Computed values

Within harmonic transition-state theory on rev-vdW-DF2, HCOOH(a) → HCOO(a) + H(a) on the Mo(321) surface with a preadsorbed chlorine density of 7.2 atoms/nm² (1.11 nm² cell) (remark: this method missed its lab check on clean surfaces' barriers; any barrier to entering the layer is left out) is found to have a base-10 logarithm of the reaction probability per incident gas molecule at 300 °C, if not blocked by the layer of 0.0.
Within harmonic transition-state theory on rev-vdW-DF2, Ru(chd)(CO)₃* → Ru(cyclo[CH₂CHCHCHCHCH])(CO)₃* + H* on Ru(101̄5) with 5.9 CO nm⁻² preadsorbed (1.69 nm² cell, chd: 1,3-cyclohexadiene) (remark: this method missed its lab check on clean surfaces' barriers; the barrier may be far too high, as the path may not begin at the reactant's lowest pose; any barrier to entering the layer is left out) is found to have a base-10 logarithm of the reaction probability per incident gas molecule at 300 °C, if not blocked by the layer of 0.0.
Within harmonic transition-state theory on optB88-vdW//rev-vdW-DF2, the reaction Rh(hfac)(CO)2* → Rh(CO)2* + hfac* on Rh(111) precovered with 11.4 Al per nm² (1.57 nm² cell, hfac: hexafluoroacetylacetonate) (remark: the same calculation in rev-vdW-DF2 missed its lab check on clean surfaces' barriers; the layer has a lower arrangement that the search missed; the surface itself rearranges; the search may have missed a lower arrangement of the layer; may be too fast, as any rise to the separated fragments isn't counted) is found to have a log10 of the reactive sticking coefficient at 300 °C of 0.0.
Within harmonic transition-state theory on RPBE//rev-vdW-DF2, bond cleavage in CH₃CH₂I* to yield C₂H₅* and I* on Ir(111) with an acetylacetonate adlayer of 3.1 ligands nm⁻² (1.61 nm² cell, acac: acetylacetonate) (remark: the layer has a lower arrangement that the search missed; the layer rearranges into a higher form than its reference, and a lower one may exist; the search may have missed a lower arrangement of the layer; further bonds break past the saddle) is found to have a base-10 logarithm of the reaction probability per incident gas molecule at 300 °C, if not blocked by the layer of -29.3.
decomposition of SiH₂I₂* to SiH₂I* + I* on Ni/Si-terminated NiSi(111) preloaded with 5.2 I/nm² (1.16 nm² cell) was studied in harmonic transition-state theory on RPBE//rev-vdW-DF2 (remark: the surface itself rearranges), where its base-10 logarithm of the reaction probability per incident gas molecule at 300 °C, if not blocked by the layer equals -28.6.
the reaction Mo(CO)6* → Mo(CO)5* + CO* on Si-terminated tetragonal MoSi2(112) precovered with 19.4 Mo per nm² (1.65 nm² cell) was studied in harmonic transition-state theory on optB88-vdW//rev-vdW-DF2 (remark: the same calculation in rev-vdW-DF2 missed its lab check on clean surfaces' barriers; only an estimate, as no saddle converged; may be too fast, as any rise to the separated fragments isn't counted), where its log10 of the reactive sticking coefficient at 300 °C equals 0.0.